Simulation summary

r²SCAN run on MoNbTaP₃ (R3) finished: length of lattice vector a = 5.715 Å, lattice parameter c = 9.795 Å, density = 8.319 g/cm³, mean nearest-neighbour distance = 2.503 Å
r²SCAN run on Sc₃K₃Se₂STe₃ (Cm) finished: length of lattice vector a = 7.120 Å, lattice parameter b = 12.33 Å, lattice parameter c = 8.180 Å, density = 3.987 g/cm³, mean nearest-neighbour distance = 2.889 Å, lattice parameter β (conventional cell) = 106.9 °
r²SCAN run on In3GaSbAs3 (Amm2), +2.4% biaxial strain in the (100) plane finished: length of lattice vector a = 4.269 Å, lattice parameter b = 8.841 Å, lattice parameter c = 12.53 Å, density = 5.343 g/cm³, mean nearest-neighbour distance = 2.610 Å, shortest In nearest-neighbour distance = 2.659 Å
r²SCAN run on MoV₆ (R3̄), +3% biaxial strain in the (0001) plane finished: length of lattice vector a = 11.53 Å, lattice parameter c = 2.515 Å, density = 6.913 g/cm³, mean nearest-neighbour distance = 2.515 Å, shortest V nearest-neighbour distance = 2.515 Å, distance from vanadium to the furthest atom in its first coordination sphere = 3.062 Å
r²SCAN run on GaAl₄P₄As (Imm2) finished: length of lattice vector a = 3.899 Å, lattice parameter b = 3.899 Å, lattice parameter c = 27.56 Å, density = 2.985 g/cm³, mean nearest-neighbour distance = 2.381 Å
r2SCAN+D3(BJ) run on HgSbP (Cm), +0.8% uniaxial strain along [010] finished: length of lattice vector a = 6.391 Å, lattice parameter b = 3.723 Å, lattice parameter c = 7.402 Å, density = 6.961 g/cm³, mean nearest-neighbour distance = 2.836 Å, shortest Hg nearest-neighbour distance = 3.374 Å
GGA-PBEsol run on Cu₂SiO₃ (Cmc2₁) (remark: doubtful) finished: length of lattice vector a = 9.393 Å
HSE run on Sn₂Pb₃SeTe₄ (R3̄m) finished: length of lattice vector a = 4.512 Å, lattice parameter c = 55.31 Å, density = 7.398 g/cm³, mean nearest-neighbour distance = 3.164 Å, shortest Se nearest-neighbour distance = 3.111 Å, distance from selenium to the furthest atom in its first coordination sphere = 3.111 Å
r2SCAN+D3(BJ) run on Zr2SSeTe2 (P3m1), +1% uniaxial strain along [11-20] finished: length of lattice vector a = 3.859 Å, lattice parameter c = 12.81 Å, density = 5.485 g/cm³, mean nearest-neighbour distance = 2.715 Å, shortest Zr nearest-neighbour distance = 2.563 Å, distance from zirconium to the furthest atom in its first coordination sphere = 2.911 Å
r²SCAN run on SnSi2CGe2 (Imm2) finished: length of lattice vector a = 3.690 Å, lattice parameter b = 3.827 Å, lattice parameter c = 16.33 Å, density = 4.784 g/cm³, mean nearest-neighbour distance = 2.242 Å
r²SCAN run on InNi₂La (R3̄m) finished: length of lattice vector a = 4.450 Å, lattice parameter c = 14.09 Å, density = 7.652 g/cm³, mean nearest-neighbour distance = 2.638 Å
r²SCAN run on NiTa (P4/nmm), +1.5% biaxial strain in the (001) plane finished: length of lattice vector a = 3.187 Å, lattice parameter c = 5.696 Å, density = 13.76 g/cm³, mean nearest-neighbour distance = 2.586 Å, shortest Ni nearest-neighbour distance = 2.586 Å, distance from nickel to the furthest atom in its first coordination sphere = 2.622 Å